Calculated properties

Task: estimate the r2SCAN+rVV10 result for MgO(111) after fluorination, with 13.1 bridging F/nm², plus 2.2 HF/nm² adsorbed (0.92 nm² cell) (remark: from a provisional projection).
Answer: mean H-F ICOHP (added H bonded to 1 F) -9.34 eV and mean H-F bond order ICOBI (added H bonded to 1 F) 0.66